Computed values

LDA gives IrPtGe2Si2 in C2/m a calculated band gap of 0.00 eV.
HISS predicts that the (110) surface of Lu2Zr2O7 in C2/m (16.3 Å film) (remark: doubtful: it includes the strain energy of another functional's geometry) has a surface energy of 1.32 J/m2.
r²SCAN gives a P substitutional on Si (P_Si) (site 3 of 8) in GeSi7 in P-4m2 (3.57% P) a lattice constant a of 3.857 Å, a lattice constant c of 21.82 Å, a mean distance from the doped site to its 4 nearest neighbours of 2.344 Å and a change in volume per atom of -0.794 %.
PBEsol gives a BaCoTe2O8(100) slab in C2/m (4.2 Å film) a surface energy of 0.46 J/m2.
r²SCAN+SOC gives a neutral vacant Cu site (Va_Cu) in Ba3Pt7Cu2 in R-3m (36-atom cell) a density of states within about 0.4 eV of the Fermi level of 0.433 states/eV per atom.
LDA gives Cs2MgBr4 in I4/mmm a lowest optical phonon at the zone centre (negative if imaginary) of 43.99 cm⁻¹.
OFR2 predicts that CaNbIr2Al in I-4m2 has a density of states within about 0.2 eV of the Fermi level of 0.815 states/eV per atom.
PBEsol predicts that a neutral Ag-on-Zn antisite (Ag_Zn) in Pd3AgZn in C2/m (30-atom cell, from the pure elements) has a defect formation energy of 1.45 eV.
rVV10 predicts that a neutral S-on-N antisite (S_N) (site 2 of 3) in VS2N3Br2 in P-1 (32-atom cell) (remark: doubtful: differences from other cells or methods may come from unequal k-meshes, smearings or other settings) has a largest spin moment on one atom of 0.783 μB.
HSE12 gives a neutral vacant H site (Va_H) (site 2 of 2) in K4H2ClBr in P2/m (32-atom cell) a calculated widest gap near the Fermi level of 2.817 eV, a calculated gap between filled and empty levels of 1.315 eV, a net spin moment of the cell of 1 μB and a largest spin moment on one atom of 0.023 μB.
PET-OMAD-S (machine-learned potential) predicts that a neutral vacant Ag site (Va_Ag) (site 5 of 7) in AuAg14Bi in Amm2 (32-atom cell, from the pure elements) has a defect formation energy of 1.03 eV.
HSE06 predicts that a neutral vacant Pd site (Va_Pd) in Pd2AuBi4 in R-3m (28-atom cell, from the pure elements) (remark: doubtful: it includes the strain energy of another functional's geometry) has a defect formation energy of 1.42 eV.
r²SCAN gives a MgAg2Zn(110) slab in Fm-3m (4.5 Å film) a mean distance to the nearest neighbour of 2.725 Å, a distance between the film's outermost nuclei of 2.588 Å and a shortest distance between two atoms of 2.695 Å.
MVS gives Pt6Cu5Al in Cmmm a density of states within about 0.4 eV of the Fermi level of 0.464 states/eV per atom.
TM predicts that Hf3TiIn in Cmcm (remark: doubtful: it includes the strain energy of another functional's geometry) has an energy of formation of -0.10 eV/atom.
SevenNet-0 (machine-learned potential) gives Li2Ba2BiSb in Imma a shear modulus (Hill average) of 15.59 GPa, a Young's modulus (Hill average) of 40.26 GPa, a highest zone-centre vibration of the computed cell of 270.1 cm⁻¹, an energy of mixing from LiBaBi and LiBaSb in the P4/nmm structure of 2.164 meV/atom, a Poisson's ratio (Hill average) of 0.291 and a longitudinal speed of sound in a polycrystal of 3.134 km/s.
LDA predicts that Pb2HgSnTe4 in P2/m (remark: doubtful: it includes the strain energy of another functional's geometry) has an energy of formation of -0.23 eV/atom.
r²SCAN+rVV10 gives a neutral Mg vacancy in MgHfNi4 in F-43m (24-atom cell) a density of states within about 0.4 eV of the Fermi level of 0.740 states/eV per atom.
LDA predicts that neutral Ar at an interstitial site (Ar_i) in CsAgZrF6 in P312 (27-atom cell) has a calculated widest gap near the Fermi level of 3.226 eV and a calculated gap between filled and empty levels of 3.226 eV.
r²SCAN gives a V5Ru2(100) slab in C2/m (13.9 Å film) a surface energy of 3.37 J/m2.
HSE06 predicts that the (11-20) surface of CoPdCuSn in P3m1 (5.8 Å film) has a density of states within about 0.2 eV of the Fermi level of 0.290 states/eV per atom, a spin polarisation near the Fermi level of 25.41 % and a largest spin moment on one atom of 2.014 μB.
HSE12 predicts that Ta5Ru6Pt in C2/m has a density of states within about 0.4 eV of the Fermi level of 0.295 states/eV per atom.
r²SCAN+rVV10 gives Sr substituting for K (site 4 of 4) in K4SnO4 in P-1 (1 in 16) a substitution energy of -1.02 eV.
r²SCAN gives an In4P3Sb(11-20) slab in R3m (8.5 Å film) a mean distance to the nearest neighbour of 2.569 Å, a distance between the film's outermost nuclei of 7.773 Å and a shortest distance between two atoms of 2.518 Å.
HSE06 predicts that the (10-11) surface of Li4BaBi2 in R-3m (12.4 Å film) has an electron affinity of 2.14 eV.
HSE06 gives a calcium squarate(110) slab in I41/amd (7.3 Å film) a mean distance to the nearest neighbour of 1.355 Å, a distance between the film's outermost nuclei of 6.677 Å and a shortest distance between two atoms of 1.201 Å.
r²SCAN+SOC gives La4InTe3 in I4/mmm a density of states within about 0.2 eV of the Fermi level of 0.399 states/eV per atom.
TM predicts that As substituting for Ge in HfRh6Ge3P in P-6m2 (1 in 9) (remark: doubtful: it includes the strain energy of another functional's geometry) has a substitution energy of 0.23 eV.
LDA gives the (010) surface of Rh2CuAl8 in C2/m (13.6 Å film) a work function of 4.55 eV.
PBEsol gives a double perovskite Sr2LuBiO6(010) slab (8.9 Å film) an electron affinity of 4.83 eV.
PBEsol gives Ta3Nb3In2 in I4mm a volume of 18.4 Å³/atom.
HSE06 predicts that a CsAlSe2(110) slab in Ama2 (11.0 Å film) (remark: doubtful: the cells may differ in a second way, such as a distortion that only some of them made, so their differences needn't come from the stated change) has a distance between the film's outermost nuclei of 10.87 Å.